Crystal	Space group	System	Theory	Density of states within about 0.2 eV of the Fermi level [states/eV per atom]
Nb4CrSi3	I4/mcm	(101)-oriented surface, thickness t = 10.9 Å	WC	0.694